B2 MgAu, cell and coordinates from the r²SCAN meta-GGA | r2SCAN + Boltzmann transport with a constant mean free path (remark: not checked against measurements) | transverse orbital magnetoresistance Δρ/ρ (averaged over three axes, with field times mean free path at 100 T nm) 0.55 % | transverse orbital magnetoresistance Δρ/ρ (averaged over three axes, with field times mean free path at 1000 T nm) 19 % | longitudinal orbital magnetoresistance Δρ/ρ (averaged over three axes, with field times mean free path at 100 T nm) 0.16 % | longitudinal orbital magnetoresistance Δρ/ρ (averaged over three axes, with field times mean free path at 1000 T nm) 5.6 %
ZrP in Fm-3m, no. 225, cell and coordinates from the r²SCAN meta-GGA | PBEsol + Boltzmann transport with a constant mean free path (remark: not checked against measurements) | transverse orbital magnetoresistance Δρ/ρ (averaged over three axes, with field times mean free path at 100 T nm) 0.37 % | transverse orbital magnetoresistance Δρ/ρ (averaged over three axes, with field times mean free path at 1000 T nm) 12 % | longitudinal orbital magnetoresistance Δρ/ρ (averaged over three axes, with field times mean free path at 100 T nm) 0.13 % | longitudinal orbital magnetoresistance Δρ/ρ (averaged over three axes, with field times mean free path at 1000 T nm) 2.9 %